First-principles data

Formula  Symmetry  System  Functional  Remark  Result
tetragonal ZnRh$_{2}$Ge  P4/mmm  -  GGA-PBEsol  -  lowest optical phonon frequency at Γ (imaginary shown as negative) 99.91 cm⁻¹
tetragonal Al$_{2}$TeSe$_{4}$  I4/m  -  r²SCAN  -  lowest optical phonon frequency at Γ (imaginary shown as negative) 91.33 cm⁻¹; directionally averaged lattice thermal conductivity κ$_{L}$ at room temperature 4.633 W m⁻¹ K⁻¹; in-plane (⊥ c) lattice thermal conductivity at room temperature 3.846 W m⁻¹ K⁻¹; lattice thermal conductivity in the c direction at room temperature 6.208 W m⁻¹ K⁻¹; mean phonon thermal conductivity κ$_{ph}$ at room temperature, excluding phonon-isotope scattering 4.741 W m⁻¹ K⁻¹
monoclinic AlAsO$_{4}$  P2$_{1}$  -  MACE-MPA-0 (machine-learned potential)  -  lowest optical phonon frequency at Γ (imaginary shown as negative) -30.94 cm⁻¹
monoclinic AlIn$_{3}$S$_{6}$  Cm  +3.6% [100]/[010] shear strain  rVV10  doubtful: the cells may differ in a second way, such as a distortion that only some of them made, so their differences needn't come from the stated change  lowest optical phonon frequency at Γ (imaginary shown as negative) 19.19 cm⁻¹